monoclinic HfO2 (space group P2_1/c, no. 14), point defect Mg(Hf), charge -2, C1 symmetry, atom: the defect's Mg, with 7 O as neighbours by PBEsol at r2SCAN's lattice → Einstein wavenumber ν̃_E in the stiffest direction with the remaining atoms held fixed 308 cm-1
α-quartz O2Si, point defect F(O), charge -1, C1 symmetry, atom: the defect's F, with 1 Si as neighbours by RPBE at r2SCAN's lattice → Einstein wavenumber ν̃_E in the stiffest direction with the remaining atoms held fixed 514 cm-1